compound, space group, system, theory, surface energy γ [J/m2]
Cd5SSe3Te, R3m, "(11-20) surface, 4.3 Å film", GGA-PBEsol, 0.27